DFT results

Formula	Symmetry	Theory	Lattice parameter along the a axis [angstrom]	Lattice constant c [angstrom]
Ge₁₁C	No. 156	DFT-PBE	3.940	19.54